Simulation summary

a single Pt adatom on a monolayer of Pt adopting the in-plane lattice of Ru(0001) was studied in r2SCAN+rVV10 (remark: the added element's arrangement is assumed), where its shortest distance to an Pt atom at the most stable adsorption site equals 2.59 Å, its Δz from the clean surface's topmost atom, at the most stable binding site equals 2.03 Å, its Bader charge in the ground-state adsorption site equals -0.08 e, its absolute Hirshfeld spin moment of the adatom at its most stable site equals 0.00 μB and its hcp-hollow energy minus fcc-hollow energy equals 0.026 eV.